First-principles data

With HSE06 on r2SCAN geometries, we obtain for a Zn atom (bonded to 4 O; to 3 O without the defect; 2.38 Å from the defect) at interstitial H (charge -1; as a hydroxyl; nearest metals Zn at 2.4 Å, Zn at 2.5 Å, Zn at 2.6 Å, In at 3.1 Å and Ga at 3.3 Å) in amorphous InGaZnO4 of low density (5.24 g/cm³) (remark: such values missed their lab check; a learned potential made the glass; metals trap two of the electrons, and in HSE06 such forms are almost never as stable as charge +1; includes a lasting rearrangement of the glass) a QCC C_Q for Zn-67 of 14.8 MHz.